r²SCAN run on silicon carbide (P63mc), Si-site Mo at the Si-core 90° partial (Shockley type, basal plane), 4H polytype, Burgers vector 1/3⟨1-100⟩, line along ⟨11-20⟩, glide plane (0001), core structure: glide set, with the single-period reconstruction, one defect per 12.3 Å of line (remark: not checked against measurements) finished: transition level above the bulk valence band (+1/0, at the core) = 1.04 eV, transition level above the bulk valence band (0/-1, at the core) = 1.86 eV, transition level above the bulk valence band (+2/+1, in the bulk) = 0.33 eV, transition level above the bulk valence band (+1/0, in the bulk) = 0.88 eV
r²SCAN run on silicon (Fd-3m), interstitial vanadium atom at a 90° Shockley partial dislocation, Burgers vector 1/6⟨112⟩, line along ⟨110⟩, glide plane (111), core structure: glide set, with the double-period reconstruction, one defect per 15.4 Å of line (remark: not checked against measurements) finished: transition level above the bulk valence band (+1/0, at the core) = 0.55 eV, transition level above the bulk valence band (+2/+1, in the bulk) = 0.21 eV, transition level above the bulk valence band (+1/0, in the bulk) = 0.57 eV